{"compound": "GeSb₂Se₂Te₂", "space_group": "#166", "method": "SevenNet-l3i5 (machine-learned potential)", "Voigt–Reuss–Hill shear modulus [GPa]": 12.29, "polycrystalline Young's modulus (Hill) [GPa]": 34.01, "elastic modulus C11 [GPa]": 66.72, "elastic modulus C12 [GPa]": 37.75, "elastic modulus C13 [GPa]": 42.39, "elastic modulus C33 [GPa]": 61.28}
{"compound": "GaAlNP", "space_group": "#156", "method": "PET-OMat-S (machine-learned potential)", "Voigt–Reuss–Hill shear modulus [GPa]": 55.07, "polycrystalline Young's modulus (Hill) [GPa]": 140.5, "elastic modulus C11 [GPa]": 169.1, "elastic modulus C12 [GPa]": 57.44, "elastic modulus C13 [GPa]": 69.85, "elastic modulus C33 [GPa]": 218.4}
{"compound": "Be2Mg3O5", "space_group": "Imm2", "method": "MACE-MPA-0+D3(BJ) (machine-learned potential)", "Voigt–Reuss–Hill shear modulus [GPa]": 57.05, "polycrystalline Young's modulus (Hill) [GPa]": 148.1, "largest normal-mode wavenumber at the simulation cell's Brillouin-zone center [1/cm]": 833.5, "ν (Hill average)": 0.298, "vL (polycrystal) [km s⁻¹]": 8.206, "transverse wave speed cT in a polycrystalline solid [km s⁻¹]": 4.399}
{"compound": "AlSb", "space_group": "F-43m", "method": "DFT-PBEsol", "Voigt–Reuss–Hill shear modulus [GPa]": 28.78, "polycrystalline Young's modulus (Hill) [GPa]": 73.30, "elastic modulus C11 [GPa]": 80.52, "elastic modulus C12 [GPa]": 40.59, "elastic modulus C44 [GPa]": 36.78, "ν (Hill average)": 0.273, "experimental value": "shear modulus = 31.1 GPa (zincblende, isotropic polycrystal average), Young's modulus = 83 GPa (polycrystal, 298 K), C11 = 89.4 GPa (cubic ZnS structure), C12 = 43.41 GPa (single crystal, 298 K), C44 = 41.3 GPa (ZnS type, single crystal, adiabatic), Poisson's ratio = 0.33 (zincblende)"}
{"compound": "cubic CaTiO₃", "space_group": "#221", "method": "PET-OMat-S+D3(BJ) (machine-learned potential)", "Voigt–Reuss–Hill shear modulus [GPa]": 106.0, "polycrystalline Young's modulus (Hill) [GPa]": 266.4, "elastic modulus C11 [GPa]": 349.3, "elastic modulus C12 [GPa]": 98.74, "elastic modulus C44 [GPa]": 94.83, "experimental value": "CaTiO3 (perovskite, Pnma): shear modulus = 104 GPa"}
{"compound": "Zr₅C₂N₃", "space_group": "#166", "method": "PET-OMat-S (machine-learned potential)", "Voigt–Reuss–Hill shear modulus [GPa]": 144.5, "polycrystalline Young's modulus (Hill) [GPa]": 358.3, "elastic modulus C11 [GPa]": 419.1, "elastic modulus C12 [GPa]": 130.0, "elastic modulus C13 [GPa]": 141.8, "elastic modulus C33 [GPa]": 397.6}
{"compound": "InGaAlAs3", "space_group": "P3m1", "method": "DFT-PBE", "remark": "doubtful", "Voigt–Reuss–Hill shear modulus [GPa]": 30.90, "polycrystalline Young's modulus (Hill) [GPa]": 78.42, "elastic modulus C11 [GPa]": 100.9, "elastic modulus C12 [GPa]": 39.94, "elastic modulus C13 [GPa]": 27.97, "elastic modulus C33 [GPa]": 115.0}
{"compound": "Pt₂NiPd₂", "space_group": "#8", "method": "EAM (force field)", "Voigt–Reuss–Hill shear modulus [GPa]": 66.16, "polycrystalline Young's modulus (Hill) [GPa]": 182.5, "largest normal-mode wavenumber at the simulation cell's Brillouin-zone center [1/cm]": 212.7, "E_mix (ref. Pt₂Ni₃ and Pt₂Pd₃, both C2/m) [meV atom⁻¹]": 26.21, "ν (Hill average)": 0.380, "vL (polycrystal) [km s⁻¹]": 4.659}
{"compound": "YGaAlN3", "space_group": "Cm", "method": "MACE-MPA-0+D3(BJ) (machine-learned potential)", "Voigt–Reuss–Hill shear modulus [GPa]": 66.27, "polycrystalline Young's modulus (Hill) [GPa]": 174.9}
{"compound": "antiperovskite Ca₃SnO", "method": "TPSS", "remark": "doubtful", "Voigt–Reuss–Hill shear modulus [GPa]": 46.67, "polycrystalline Young's modulus (Hill) [GPa]": 109.7, "elastic modulus C11 [GPa]": 107.8, "elastic modulus C12 [GPa]": 30.62, "elastic modulus C44 [GPa]": 53.01, "ν (Hill average)": 0.175}
{"compound": "HfZrTiCN₂", "space_group": "#38", "method": "PET-OMat-S (machine-learned potential)", "Voigt–Reuss–Hill shear modulus [GPa]": 152.8, "polycrystalline Young's modulus (Hill) [GPa]": 377.5, "largest normal-mode wavenumber at the simulation cell's Brillouin-zone center [1/cm]": 650.7, "E_mix (ref. HfZr₂CN₂ and HfTi₂CN₂, both I4mm) [meV atom⁻¹]": 31.25}
{"compound": "ordered Sn₁.₅Ge₁.₅N₄", "space_group": "#6", "method": "DFT-PBEsol", "Voigt–Reuss–Hill shear modulus [GPa]": 47.69, "polycrystalline Young's modulus (Hill) [GPa]": 126.3, "largest normal-mode wavenumber at the simulation cell's Brillouin-zone center [1/cm]": 854.0}
{"compound": "Al₅InP₂As₃Sb", "space_group": "#8", "method": "PET-MAD-S 1.6 (machine-learned potential)", "Voigt–Reuss–Hill shear modulus [GPa]": 36.70, "polycrystalline Young's modulus (Hill) [GPa]": 92.59, "largest normal-mode wavenumber at the simulation cell's Brillouin-zone center [1/cm]": 412.6, "E_mix (ref. In₆P₂As₃Sb and Al₆P₂As₃Sb, both Cm) [meV atom⁻¹]": 17.07, "ν (Hill average)": 0.262, "Vickers hardness HV from an empirical formula [GPa]": 5.541}
{"compound": "HfTiGeSi₃", "space_group": "#5", "method": "MACE-MPA-0 (machine-learned potential)", "Voigt–Reuss–Hill shear modulus [GPa]": 91.50, "polycrystalline Young's modulus (Hill) [GPa]": 226.8}
{"compound": "PdNiGe₂", "space_group": "#31", "method": "MACE-MPA-0 (machine-learned potential)", "Voigt–Reuss–Hill shear modulus [GPa]": 44.25, "polycrystalline Young's modulus (Hill) [GPa]": 118.1}
{"compound": "TiVMnCo", "space_group": "P4mm", "method": "PET-OMat-S (machine-learned potential)", "Voigt–Reuss–Hill shear modulus [GPa]": 78.30, "polycrystalline Young's modulus (Hill) [GPa]": 205.9, "elastic modulus C11 [GPa]": 316.7, "elastic modulus C12 [GPa]": 122.5, "elastic modulus C13 [GPa]": 124.7, "elastic modulus C33 [GPa]": 291.5}
{"compound": "YLaSiGeO₇", "space_group": "#1", "method": "DFT-PBEsol", "Voigt–Reuss–Hill shear modulus [GPa]": 40.10, "polycrystalline Young's modulus (Hill) [GPa]": 108.0, "largest normal-mode wavenumber at the simulation cell's Brillouin-zone center [1/cm]": 912.9, "E_mix (ref. YLaSi₂O₇ and YLaGe₂O₇, both C2) [meV atom⁻¹]": 5.434}
{"compound": "Li2Zn2AsP", "space_group": "P-4m2", "method": "DFT-PBE", "Voigt–Reuss–Hill shear modulus [GPa]": 45.35, "polycrystalline Young's modulus (Hill) [GPa]": 108.2, "E_mix (ref. LiZnAs and LiZnP, both F4̄3m) [meV atom⁻¹]": 5.102, "ν (Hill average)": 0.193, "vL (polycrystal) [km s⁻¹]": 5.363, "transverse wave speed cT in a polycrystalline solid [km s⁻¹]": 3.308}
{"compound": "SnGeSi₂O₈", "space_group": "#1", "method": "rigid-ion Morse (force field)", "Voigt–Reuss–Hill shear modulus [GPa]": 18.63, "polycrystalline Young's modulus (Hill) [GPa]": 16.35, "largest normal-mode wavenumber at the simulation cell's Brillouin-zone center [1/cm]": 1062, "ν (Hill average)": -0.561, "vL (polycrystal) [km s⁻¹]": 2.964, "transverse wave speed cT in a polycrystalline solid [km s⁻¹]": 2.444}
{"compound": "SnGeSi₈C₁₀", "space_group": "#21", "method": "GFN1-xTB (tight binding)", "Voigt–Reuss–Hill shear modulus [GPa]": 125.6, "polycrystalline Young's modulus (Hill) [GPa]": 310.5, "largest normal-mode wavenumber at the simulation cell's Brillouin-zone center [1/cm]": 758.7, "E_mix (ref. SnSi₄C₅ and GeSi₄C₅, both I4̄m2) [meV atom⁻¹]": -7.024}
{"compound": "LiMnAsO4", "space_group": "I-4", "method": "DFT-PBE", "Voigt–Reuss–Hill shear modulus [GPa]": 17.46, "polycrystalline Young's modulus (Hill) [GPa]": 46.95, "elastic modulus C11 [GPa]": 65.36, "elastic modulus C12 [GPa]": 39.00, "elastic modulus C13 [GPa]": 45.44, "elastic modulus C33 [GPa]": 63.48}
{"compound": "Na₃SI", "space_group": "#221", "method": "WC", "Voigt–Reuss–Hill shear modulus [GPa]": 12.39, "polycrystalline Young's modulus (Hill) [GPa]": 30.94, "elastic modulus C11 [GPa]": 47.94, "elastic modulus C12 [GPa]": 6.77, "elastic modulus C44 [GPa]": 8.71}
{"compound": "SiGeC2", "space_group": "P-4m2", "method": "DFT (LDA)", "Voigt–Reuss–Hill shear modulus [GPa]": 172.4, "polycrystalline Young's modulus (Hill) [GPa]": 409.1, "E_mix (ref. SiC and GeC, both F4̄3m) [meV atom⁻¹]": 6.091, "ν (Hill average)": 0.186, "vL (polycrystal) [km s⁻¹]": 9.715, "transverse wave speed cT in a polycrystalline solid [km s⁻¹]": 6.033}
{"compound": "TiRe₂", "space_group": "#194", "method": "PET-OMat-S (machine-learned potential)", "Voigt–Reuss–Hill shear modulus [GPa]": 51.40, "polycrystalline Young's modulus (Hill) [GPa]": 144.7, "elastic modulus C11 [GPa]": 351.3, "elastic modulus C12 [GPa]": 227.4, "elastic modulus C13 [GPa]": 200.8, "elastic modulus C33 [GPa]": 374.0}
{"compound": "Ni₂AsBi", "space_group": "#187", "method": "PET-OMat-S (machine-learned potential)", "Voigt–Reuss–Hill shear modulus [GPa]": 28.08, "polycrystalline Young's modulus (Hill) [GPa]": 77.43, "elastic modulus C11 [GPa]": 145.7, "elastic modulus C12 [GPa]": 82.26, "elastic modulus C13 [GPa]": 92.39, "elastic modulus C33 [GPa]": 134.4}
{"compound": "Si₆Ge₃CSn₂", "space_group": "#1", "method": "PET-OMat-S (machine-learned potential)", "Voigt–Reuss–Hill shear modulus [GPa]": 43.48, "polycrystalline Young's modulus (Hill) [GPa]": 109.4, "largest normal-mode wavenumber at the simulation cell's Brillouin-zone center [1/cm]": 628.7, "E_mix (ref. Si₃Ge₂Sn and Si₃C₂Sn, both Cm) [meV atom⁻¹]": 45.26}
{"compound": "YGa3O6", "space_group": "R3", "method": "DFT-PBE", "Voigt–Reuss–Hill shear modulus [GPa]": 62.72, "polycrystalline Young's modulus (Hill) [GPa]": 166.4, "E_mix (ref. Y₂O₃ and Ga₂O₃, both R3̄c) [meV atom⁻¹]": 44.26, "ν (Hill average)": 0.326, "vL (polycrystal) [km s⁻¹]": 6.416, "transverse wave speed cT in a polycrystalline solid [km s⁻¹]": 3.259}
{"compound": "Na2MgSeS", "space_group": "I212121", "method": "MACE-MPA-0 (machine-learned potential)", "Voigt–Reuss–Hill shear modulus [GPa]": 12.62, "polycrystalline Young's modulus (Hill) [GPa]": 32.57, "largest normal-mode wavenumber at the simulation cell's Brillouin-zone center [1/cm]": 289.5, "E_mix (ref. Na₂MgSe₂ and Na₂MgS₂, both P4̄m2) [meV atom⁻¹]": 0.529, "ν (Hill average)": 0.290, "vL (polycrystal) [km s⁻¹]": 4.394}
{"compound": "BaSrZr₂O₆", "space_group": "#107", "method": "rigid-ion Morse (force field)", "remark": "doubtful", "Voigt–Reuss–Hill shear modulus [GPa]": 102.7, "polycrystalline Young's modulus (Hill) [GPa]": 259.0, "largest normal-mode wavenumber at the simulation cell's Brillouin-zone center [1/cm]": 954.3, "ν (Hill average)": 0.261, "vL (polycrystal) [km s⁻¹]": 7.446, "transverse wave speed cT in a polycrystalline solid [km s⁻¹]": 4.233}
{"compound": "ordered Si₀.₅Ge₀.₃Sn₀.₂", "space_group": "#160", "method": "PET-OMat-S (machine-learned potential)", "Voigt–Reuss–Hill shear modulus [GPa]": 38.51, "polycrystalline Young's modulus (Hill) [GPa]": 95.52, "elastic modulus C11 [GPa]": 114.7, "elastic modulus C12 [GPa]": 33.06, "elastic modulus C13 [GPa]": 31.21, "elastic modulus C33 [GPa]": 131.6}
{"compound": "ordered Mo₀.₇₅W₀.₂₅Si₂", "space_group": "#71", "method": "PET-OMAD-S (machine-learned potential)", "Voigt–Reuss–Hill shear modulus [GPa]": 161.4, "polycrystalline Young's modulus (Hill) [GPa]": 383.6, "ν (Hill average)": 0.188, "vL (polycrystal) [km s⁻¹]": 7.616, "transverse wave speed cT in a polycrystalline solid [km s⁻¹]": 4.720, "elastic Debye temperature θD [K]": 654.0}
{"compound": "In5AlSb6", "space_group": "Pm", "method": "SevenNet-0 (machine-learned potential)", "Voigt–Reuss–Hill shear modulus [GPa]": 12.57, "polycrystalline Young's modulus (Hill) [GPa]": 34.04}